Task: estimate the phonons at Γ and the response to a field (r2SCAN+D4) result for Bi4Te3S3 [R3m].
Answer: static permittivity entered in the AMSET transport calculation 67.5 and effective phonon energy for polar optical scattering 23 meV